DFT results

We ran HSE06 on AlTiTaO₆ [P4₂nm] and found that its calculated min. direct gap is 3.67 eV and its calculated SOC-corrected band gap is 3.67 eV. We ran r2SCAN on Cu2MoO6 [Pbcn] and found that its formation energy from the elements is -1.15 eV per atom. When Fe₂O(AsO₄) [C2/c] is calculated with r2SCAN+U, the bulk modulus is 125 GPa. We ran r2SCAN on the (303̄1) Ba₂Sr₃Si₇ surface [P6̄2m] and found that its surface formation energy is 0.74 J/m². When Mn₄Al₂B₄PoO₁₂ [I4̄2m] is calculated with r2SCAN+U, the volume is 12.2 A^3/atom. We ran r2SCAN on Be₂InSi₂N₅ [P2₁] and found that its magnetic moment per atom is 0.00 μB per atom. We ran r2SCAN+U on Ti₂TcO₆ [P2₁/c] and found that its maximum altermagnetic spin splitting is 0.23 eV, its mean altermagnetic band splitting is 0.062 eV and its altermagnetic (AM) stabilisation energy ΔE = min(E_non-AM) − min(EAM) is 0.0 meV per magnetic atom. When AgMoPO₄F₂ [P1̄] is calculated with r2SCAN+rVV10, the volume is 13.4 A^3/atom.